Computed values

Crystal  Case  Functional  Remark  Initial-state oxygen 1s core-electron binding energy minus its mean value in the film without defects [eV]  O 1s binding energy shift without final-state effects, relative to the same atom in the absence of the defect [eV]
melt-quenched amorphous InGaZnO₄ (quench rate 270 K/ps)  O atom (bonded to 3 In and 1 Zn; 3.04 Å from the defect) at an O vacancy holding one H (charge +1; as H on metal; the missing O was bonded to 2 In, 1 Ga and 1 Zn; nearest metals Ga at 1.8 Å, In at 2.2 Å, In at 2.3 Å, Zn at 2.4 Å and In at 3.6 Å)  DFT-r2SCAN  not checked against measurements; a learned potential made the glass; without the cell's charged background, about 0.2 eV higher per unit of positive charge; with the core hole its sign may differ  -0.11  0.27